crystal	system	method	remark	result
hydrogen interstitial defect in a-In-Si-O, In/Si = 14/1	152-atom sample no. 6	DD-PBE0 + transition-state theory with r²SCAN prefactors	a learned potential made the glass; the activation energy is too high, to judge by measurements on In-Ga-Zn oxides	log10 of the defect's diffusivity in cm²/s (charge +1, at 100 °C) -18.8; log10 of the defect's diffusivity in cm²/s (charge +1, at 200 °C) -15.1; log10 of the defect's diffusivity in cm²/s (charge +1, at 300 °C) -12.7; log10 of the defect's diffusivity in cm²/s (charge +1, at 400 °C) -11.0
hydrogen interstitial defect in a-In-Zn-O, In/Zn = 2/1	mean over samples	r²SCAN + transition-state theory	a learned potential made the glass; the activation energy is too high, to judge by measurements	log10 of the defect's diffusivity in cm²/s (at 100 °C, Fermi level at the conduction band minimum, with trapping at charge -1) -18.0; log10 of the defect's diffusivity in cm²/s (at 200 °C, Fermi level at the conduction band minimum, with trapping at charge -1) -14.5; log10 of the defect's diffusivity in cm²/s (at 300 °C, Fermi level at the conduction band minimum, with trapping at charge -1) -12.2; log10 of the defect's diffusivity in cm²/s (at 400 °C, Fermi level at the conduction band minimum, with trapping at charge -1) -10.6
hydrogen interstitial defect in a-In-W-O, In/W = 14/1	mean over samples	HSE06 (relaxed in HSE06) + transition-state theory with r²SCAN prefactors	a learned potential made the glass; the activation energy is too high, to judge by measurements on In-Ga-Zn oxides	log10 of the defect's diffusivity in cm²/s (charge +1, at 100 °C) -18.1; log10 of the defect's diffusivity in cm²/s (charge +1, at 200 °C) -14.7; log10 of the defect's diffusivity in cm²/s (charge +1, at 300 °C) -12.4; log10 of the defect's diffusivity in cm²/s (charge +1, at 400 °C) -10.8
O vacancy in amorphous In–Ga–O with a cation ratio In:Ga of 3:1	180-atom sample no. 6	DD-PBE0 + transition-state theory with r²SCAN prefactors	a learned potential made the glass; not checked against measurements; corrected for the glass's own relaxation	log10 of the defect's diffusivity in cm²/s (charge +2, at 100 °C) -17.6
interstitial H in amorphous Sn-Zn oxide (Sn:Zn = 1:1)	155-atom sample no. 3	HSE06 (relaxed in HSE06) + transition-state theory with r²SCAN prefactors	a learned potential made the glass; the activation energy is too high, to judge by measurements on In-Ga-Zn oxides	log10 of the defect's diffusivity in cm²/s (charge +1, at 100 °C) -16.2; log10 of the defect's diffusivity in cm²/s (charge +1, at 200 °C) -13.2; log10 of the defect's diffusivity in cm²/s (charge +1, at 300 °C) -11.3; log10 of the defect's diffusivity in cm²/s (charge +1, at 400 °C) -10.0
H_i defect in amorphous In-Ga-Mg oxide, cation ratio In:Ga:Mg = 1:1:1	154-atom sample no. 3	r²SCAN + transition-state theory	a learned potential made the glass; the activation energy is too high, to judge by measurements on In-Ga-Zn oxides	log10 of the defect's diffusivity in cm²/s (at 100 °C, Fermi level at the conduction band minimum, with trapping at charge -1) -21.9; log10 of the defect's diffusivity in cm²/s (at 200 °C, Fermi level at the conduction band minimum, with trapping at charge -1) -17.5; log10 of the defect's diffusivity in cm²/s (at 300 °C, Fermi level at the conduction band minimum, with trapping at charge -1) -14.6; log10 of the defect's diffusivity in cm²/s (at 400 °C, Fermi level at the conduction band minimum, with trapping at charge -1) -12.6
H_i defect in amorphous In-Ga-Zn oxide, cation ratio In:Ga:Zn = 1:2:1	mean over samples	DD-PBE0 + transition-state theory with r²SCAN prefactors	a learned potential made the glass; the activation energy is too high, to judge by measurements	log10 of the defect's diffusivity in cm²/s (at 100 °C, Fermi level at the conduction band minimum, with trapping at charge -1) -20.1; log10 of the defect's diffusivity in cm²/s (at 200 °C, Fermi level at the conduction band minimum, with trapping at charge -1) -16.2; log10 of the defect's diffusivity in cm²/s (at 300 °C, Fermi level at the conduction band minimum, with trapping at charge -1) -13.6; log10 of the defect's diffusivity in cm²/s (at 400 °C, Fermi level at the conduction band minimum, with trapping at charge -1) -11.9
hydrogen interstitial defect in a-In-Ga-O, In/Ga = 2/1	180-atom sample no. 4	DD-PBE0 + transition-state theory with r²SCAN prefactors	a learned potential made the glass; the activation energy is too high, to judge by measurements	log10 of the defect's diffusivity in cm²/s (charge +1, at 100 °C) -17.3; log10 of the defect's diffusivity in cm²/s (charge +1, at 200 °C) -14.2; log10 of the defect's diffusivity in cm²/s (charge +1, at 300 °C) -12.1